{"formula": "In₄Ga", "sg": "P1̄", "xc": "PBEsol", "volume [Å³ per atom]": 24.1}
{"formula": "Au₃Sn₂Ge₂", "sg": "C2/m", "xc": "PBEsol", "volume [Å³ per atom]": 21.1}